Simulation summary

1. vanadium(III) phosphate (VPO4) in #62: r²SCAN+U mean electron effective mass 8.50 electron masses
2. CsPbVO4 in #11: r2SCAN mean electron effective mass 4.40 electron masses
3. Tl3PmDy2S6 in #12: r²SCAN+rVV10 mean electron effective mass 0.98 electron masses
4. CaReN3 in #15: r2SCAN mean electron effective mass 2.50 electron masses
5. Li2BaGeTeSe3 in #8: r²SCAN+rVV10 mean electron effective mass 0.39 electron masses
6. Rb2KInBr4 in #10: r²SCAN+rVV10 mean electron effective mass 0.63 electron masses
7. SrAs in #187: r²SCAN+rVV10 mean electron effective mass 0.17 electron masses
8. Cm5Tc2O12 in #12: r2SCAN mean electron effective mass 32.00 electron masses
9. K2NaMoO4 in I-4: r²SCAN+U mean electron effective mass 5.20 electron masses
10. SrCoO3 in C2221: r²SCAN+U mean electron effective mass 2.80 electron masses
11. RbCoRhSe3 in P21/m: r2SCAN mean electron effective mass 3.20 electron masses
12. Am(IO3)3 in #14: r2SCAN mean electron effective mass 27.00 electron masses
13. Tl3La2TmS6 in #12: r²SCAN+rVV10 mean electron effective mass 0.86 electron masses
14. C22H36MnN6O12 in #2: r²SCAN+rVV10 mean electron effective mass 5.40 electron masses
15. Rb3La2PrTe6 in C2/m: r²SCAN+rVV10 mean electron effective mass 0.56 electron masses
16. CsNa(ClO4)2 in R-3m: r2SCAN mean electron effective mass 0.59 electron masses
17. C10H2F4 in #14: r²SCAN+rVV10 mean electron effective mass 4.10 electron masses
18. Y2SnCl8 in C2/m: r²SCAN+rVV10 mean electron effective mass 1.50 electron masses
19. C24H31BN9Tl in #160: r²SCAN+rVV10 mean electron effective mass 8.10 electron masses
20. MnP4O12 in C2/c: r²SCAN+U mean electron effective mass 3.10 electron masses
21. CsRbGeSe3 in #12: r²SCAN+rVV10 mean electron effective mass 1.20 electron masses
22. Au2InAsSe4 in #1: r²SCAN+rVV10 mean electron effective mass 0.43 electron masses
23. K2LiLuAs2 in Ibam: r²SCAN+rVV10 mean electron effective mass 1.20 electron masses
24. MnSc2SnO6 in R3: r²SCAN+U mean electron effective mass 0.54 electron masses
25. Bi2NiRuO8 in #65: r²SCAN+U mean electron effective mass 1.50 electron masses
26. sodium triniobate (NaNb3O8) in #72: r2SCAN mean electron effective mass 1.70 electron masses
27. C2H6AlF4N5 in #43: r²SCAN+rVV10 mean electron effective mass 9.10 electron masses
28. Ba2SnS5 in #14: r²SCAN+rVV10 mean electron effective mass 1.20 electron masses
29. CsRbAgAs in #11: r²SCAN+rVV10 mean electron effective mass 0.40 electron masses
30. germanium dichloride (GeCl2) in #15: r²SCAN+rVV10 mean electron effective mass 0.67 electron masses
31. osmium oxide pentafluoride (OsOF5) in #62: r²SCAN+rVV10 mean electron effective mass 12.00 electron masses
32. RbPbI2F in #123: r²SCAN+rVV10 mean electron effective mass 0.23 electron masses